Simulation summary

Formula  Symmetry  System  Theory  Remark  Result
monoclinic HfO2  P21/c, No. 14  sulfur incorporated on the oxygen sublattice paired with an oxygen-site vacancy, charge +1, spin 1/2, on the O site with 3 Hf at a mean 2.08 Å and the O site with 3 Hf at a mean 2.08 Å, about C1 symmetry, nucleus: O with 4 Hf at 2.10 to 2.29 Å, 2.15 Å from the atom with the most spin  r²SCAN on HSE06 geometries  in a test radical the isotropic part was over 25% off the all-electron value  isotropic ¹⁷O hyperfine coupling a -10.9 MHz; axial ¹⁷O hyperfine coupling b (A∥ = a + 2b) -4.25 MHz
θ-Al2O3  C2/m  F on O's site next to a vacancy of O, charge 0, spin 1/2, on the O site with 3 Al at a mean 1.83 Å and the O site with 3 Al at a mean 1.79 Å, about C1 symmetry, nucleus: O with 3 Al at 1.75 to 1.89 Å, 3.09 Å from the atom with the most spin  HSE06  -  isotropic ¹⁷O hyperfine coupling a -37.6 MHz; axial ¹⁷O hyperfine coupling b (A∥ = a + 2b) -4.74 MHz; quadrupole coupling eQVzz/h of ¹⁷O 2.78 MHz; field-gradient asymmetry η 0.33; net spin on the atom (in its Voronoi cell) 0.037 electrons; net s spin on the atom (in its PAW sphere) 0.004 electrons